DFT results

[DFT (PBEsol)] SnHgRb₂Se₄ (I-42m), lattice fixed to that of K₂HgSnSe₄: second-order elastic constant C13 = 15.86 GPa, second-order elastic constant C33 = 69.11 GPa, second-order elastic constant C44 = 12.20 GPa, Poisson's ratio (Voigt–Reuss–Hill average) = 0.287, longitudinal wave velocity of the polycrystalline aggregate = 2.857 km s⁻¹, speed of sound (shear waves, polycrystal) = 1.560 km s⁻¹
[DFT (PBEsol)] GaW₂C (R3m): second-order elastic constant C13 = 219.8 GPa, second-order elastic constant C33 = 366.1 GPa, second-order elastic constant C44 = 140.2 GPa, Poisson's ratio (Voigt–Reuss–Hill average) = 0.314, longitudinal wave velocity of the polycrystalline aggregate = 4.856 km s⁻¹, speed of sound (shear waves, polycrystal) = 2.530 km s⁻¹
[DFT (PBEsol)] CoYC (P4₂/mmc): second-order elastic constant C13 = 87.73 GPa, second-order elastic constant C33 = 200.0 GPa, second-order elastic constant C44 = 46.69 GPa, maximum site-projected spin moment = 0.297 μB, Poisson's ratio (Voigt–Reuss–Hill average) = 0.316, longitudinal wave velocity of the polycrystalline aggregate = 6.235 km s⁻¹
[r2SCAN+D3(BJ)] LaFAt₂ (R3m): second-order elastic constant C13 = 8.43 GPa, second-order elastic constant C33 = 30.61 GPa, second-order elastic constant C44 = 6.43 GPa, Poisson's ratio (Voigt–Reuss–Hill average) = 0.289
[DFT (r2SCAN)] Ni₄Rh (I4/mmm): second-order elastic constant C13 = 177.2 GPa, second-order elastic constant C33 = 296.1 GPa, second-order elastic constant C44 = 150.7 GPa, maximum site-projected spin moment = 0.877 μB, local orbital moment on the most magnetic species = 0.059 μB, Poisson's ratio (Voigt–Reuss–Hill average) = 0.289
[DFT (PBEsol)] InKBr₃ (R-3): second-order elastic constant C13 = 13.17 GPa, second-order elastic constant C33 = 18.28 GPa, second-order elastic constant C44 = 6.44 GPa, Poisson's ratio (Voigt–Reuss–Hill average) = 0.363, longitudinal wave velocity of the polycrystalline aggregate = 2.517 km s⁻¹, speed of sound (shear waves, polycrystal) = 1.167 km s⁻¹
[DFT (PBEsol)] Ni₉Co₂Pt (P4/mmm), under an applied pressure of 4 GPa: second-order elastic constant C13 = 209.8 GPa, second-order elastic constant C33 = 345.0 GPa, second-order elastic constant C44 = 157.5 GPa, maximum site-projected spin moment = 1.752 μB, Poisson's ratio (Voigt–Reuss–Hill average) = 0.306, longitudinal wave velocity of the polycrystalline aggregate = 6.097 km s⁻¹
[DFT (r2SCAN)] Nb2Co4Al3 (P-3m1): second-order elastic constant C13 = 98.87 GPa, second-order elastic constant C33 = 354.0 GPa, second-order elastic constant C44 = 71.01 GPa, maximum site-projected spin moment = 1.476 μB, Poisson's ratio (Voigt–Reuss–Hill average) = 0.290, longitudinal wave velocity of the polycrystalline aggregate = 6.484 km s⁻¹